First-principles data

Q: What does r²SCAN give for a Sn3Zr9C8(0001) slab (space group R-3m) (remark: on (0001), next to Sn)?
A: The DFT-r2SCAN reaction barrier for H2O dissociation starting from the free molecule and clean surface is 0.40 eV, the E_a(H2O* dissociation, r2SCAN) is 0.67 eV, the transition-state (TS) energy for H2O splitting at the r2SCAN level is 0.4 eV and the final-state energy for H2O dissociation onto adjacent sites (r2SCAN) is -0.29 eV.